- HfSe2 monolayer supported on a polar α-In2Se3-like In2S3 monolayer, 1×1 on 1×1 cells, the polar layer strained to fit, as the polar layer's dipole switches from away from HfSe2 to toward it: optB86b-vdW (remark: not checked against measurements; rough, as the gap is nearly or fully closed; sensitive to the choice of valence shells) energy change ΔE 0.75 meV/Å²
- ZrS2 monolayer supported on a polar α-In2Se3-like Al2Se3 monolayer, 1×1 on 1×1 cells, the polar layer strained to fit, as the polar layer's dipole switches from away from ZrS2 to toward it: optB86b-vdW (remark: not checked against measurements; rough, as the gap is nearly or fully closed; sensitive to the choice of valence shells) energy change ΔE -1.51 meV/Å²
- heterobilayer with ZrS2 on top of polar CuInP2Se6, √3×√3 on 1×1 cells, rotated by 30°, the polar layer strained to fit, as the polar layer's dipole switches from away from ZrS2 to toward it: rev-vdW-DF2 (remark: not checked against measurements; rough, as the gap is nearly or fully closed; sensitive to the choice of valence shells) energy change ΔE -0.39 meV/Å²
- monolayer boron phosphide on a polar monolayer of CuInP2Se6, 2×2 on 1×1 cells, the polar layer strained to fit, as the polar layer's dipole switches from away from boron phosphide to toward it: rev-vdW-DF2 (remark: not checked against measurements; sensitive to the choice of valence shells) energy change ΔE -1.38 meV/Å²